Calculated properties

With SevenNet-0 (machine-learned potential), we obtain for Pd3AuBi6Sb2 in R-3 a formation energy of -0.21 eV/atom.

Calculations on Ru1 Sn1 Ti1 V1 in F-43m with HSE06 (remark: doubtful: it includes the strain energy of another functional's geometry) yield a formation energy of -0.73 eV/atom.

With SevenNet-0 (machine-learned potential), we obtain for La2Zn2Al3 in Cmcm a formation energy of -0.44 eV/atom.

Calculations on In2 P1 Sb1 in I-42d with r2SCAN yield a formation energy of -0.29 eV/atom.

With MACE-MPA-0+D3(BJ) (machine-learned potential), we obtain for Cu3VSe3S in R3m a formation energy of -0.46 eV/atom.

Calculations on Co2NiPt3Cu8 in C2 with PBEsol yield a formation energy of 0.01 eV/atom.

Calculations on Pt8 Ta1 in I4/mmm with r2SCAN yield a formation energy of -0.44 eV/atom.

With SevenNet-0 (machine-learned potential), we obtain for Ag1 Cs2 F6 Lu1 in Fm-3m a formation energy of -2.99 eV/atom.

With r²SCAN-L, we obtain for Ge1 Ti2 in P63/mmc (remark: doubtful: it includes the strain energy of another functional's geometry) a formation energy of -0.54 eV/atom.

Calculations on Lu1 O6 Sc1 Y2 in P21/c with r2SCAN yield a formation energy of -3.83 eV/atom.

Calculations on Ni2 Pt1 Rh5 in Cm with PET-OMat-S (machine-learned potential) yield a formation energy of 0.02 eV/atom.

With LDA, we obtain for Au4 In1 Sb1 in F-43m (remark: doubtful: it includes the strain energy of another functional's geometry) a formation energy of 0.05 eV/atom.

With r²SCAN+D3(BJ), we obtain for As1 O8 P1 Zn3 in P1 a formation energy of -1.84 eV/atom.

With PBEsol, we obtain for Mo1 O4 Pb1 in I41md a formation energy of -1.62 eV/atom. In experiments on Mo1 O4 Pb1 (wulfenite, I41/a), the formation enthalpy is -1051.9 kJ/mol (298.15 K).

With LDA, we obtain for TaP in I41md (remark: doubtful: it includes the strain energy of another functional's geometry) a formation energy of -1.04 eV/atom.

With r²SCAN+rVV10, we obtain for Nb1 Pt2 S3 Te3 in Cm a formation energy of -0.46 eV/atom.